DFT results

amorphous InGaZnO4, O atom (bonded to 2 In, 1 Ga and 1 Zn; 3.07 Å from the defect) at interstitial H (charge -1; as H on metal; nearest metals Ga at 1.6 Å, Zn at 1.8 Å, Zn at 2.9 Å, Ga at 3.1 Å and Zn at 3.5 Å) | HSE06 on r²SCAN geometries (remark: such values missed their lab check; a learned potential made the glass; usually not the lowest form at this charge; includes a lasting rearrangement of the glass) | ¹⁷O quadrupole coupling constant (C_Q): -3.26 MHz